Simulation summary

According to HSE06, BaSb₂P [No. 12] has a mean interatomic distance between antimony and its 2 nearest neighbouring atoms of 2.685 angstrom. At the HSE06 level, ordered Sr₂Mg₀.₅Zn₀.₅SbAs [No. 8] shows a mean interatomic distance between antimony and its 2 nearest neighbouring atoms of 2.945 angstrom and a mean interatomic distance between arsenic and its 2 nearest neighbouring atoms of 2.642 angstrom. At the r²SCAN level, ordered Fr₂PdSb₀.₅As₀.₅ [No. 38] shows a mean interatomic distance between antimony and its 2 nearest neighbouring atoms of 2.571 angstrom.